(H₂)_i in amorphous In–Ga–Zn–O (In:Ga:Zn = 2:1:3) (void-adjacent site average, E_F = E_CBM, vs. H₂(g)) was studied in DD-PBE0 (remark: a learned potential made the glass; not checked against measurements), where its defect formation energy for undissociated H₂ at charge 0 equals 0.32 eV.

Within r²SCAN-D4//ωB97X-D3(BJ), the gas-phase oxidative addition Ir(EtCp) + CH4 → IrH(EtCp)(CH3) (remark: the same calculation in ωB97M-V missed its lab check on activation energies; DFT didn't confirm the whole path; strong spin-orbit coupling is left out) is found to have a TS enthalpy at 298 K vs. separated reactants (triplet path, step 2 of 2) of -76.0 kJ mol⁻¹.

The nitrogen-platinum pair (NSi–PtSi) in Si (charge 0, spin 1/2, about C1 symmetry, nucleus: N with 3 Si at 1.88 Å and 1 Pt at 2.48 Å, part of the defect, 2.48 Å from the atom with the most spin) was studied in PBEsol on HSE06 geometries (remark: this charge is never the stable one), where its ¹⁴N Fermi contact hyperfine constant equals -0.06 MHz, its ¹⁴N dipolar HFCC A_dip (A∥ = A_iso + 2A_dip) equals 0.80 MHz, its C_Q(¹⁴N) equals -1.83 MHz and its spin density integrated over the atom's Voronoi cell equals 0.018 electrons.

the reaction Ti(N(CH3)2)3(Cp)* → Ti(N(CH3)2)2(Cp)* + N(CH3)2* on Al-terminated γ-TiAl(110) was studied in optB88-vdW//rev-vdW-DF2 (remark: this method puts whole depositions too far uphill), where its energy of reaction with all species adsorbed separately equals -1.52 eV.

The reaction O-H* + Ru(tmm)(CO)3 → O-Ru(CO)3(tmm·H)* (Ru(tmm)(CO)3 = tricarbonyl(trimethylenemethane)ruthenium) at a full inhibitor layer of bis(dimethylamino)dimethylsilane (bound by SiMe2(NMe2)2 + H* → SiC4H12N* + C2H7N; 1.4 per nm²) on native copper oxide modeled as Cu₂O(100) with 5.6 bridging OH nm⁻² (cell footprint 1.43 nm², gas pressure set to 10 Pa) was studied in transition-state theory on optB88-vdW//r²SCAN+rVV10 (remark: not checked against measurements; with estimated vibrations), where its log10 of the first-order rate constant for reaction of the adsorbed species, in s⁻¹, at 250 °C equals -0.9.

rutile TiO₂–GeO₂ with (001) superlattice ordering (period of 2 + 2 cation planes, zero-stress cell, P-421m symmetry, axes of the ideal rutile cell with a ≤ b, single domain, constant strain, T = 0 K) was studied in r²SCAN+rVV10 with PBEsol's Born charges and ε∞ (remark: this method missed its lab check; undoped rutile TiO2 comes out much too soft), where its orientationally averaged static dielectric constant equals 88.7, its ε_⊥(ω = 0) normal to the layers equals 28.6, its ε_s along a equals 119, its ε_b(0) equals 119 and its static ε_r along c equals 28.6.

An O atom (bonded to O and Si of the surface) of reacted atomic O (turned into HO2 (with OH from the slab, on Si)) on (0001) face of SiC (4H polytype) bearing one OH per uppermost Si atom (surface coverage 1.02 nm⁻²) was studied in HSE06 ΔSCF on r²SCAN+rVV10 geometries (remark: not checked against measurements; an idealized termination; other products may be lower; less sure, as electrons probably drifted into a level that the hole pulls down), where its oxygen 1s core-electron binding energy shift (ΔCEBE) from O bonded to 2 H in gaseous H₂O equals -2.26 eV.

Within DD-RSH-CAM, molybdenum incorporated on the boron sublattice (MoB) in Al₇BN₈ (No. 8) (alloy with an ordered atomic arrangement) is found to have a FWHM at 300 K of the luminescence from hole capture by a centre of charge 0 of 0.66 eV.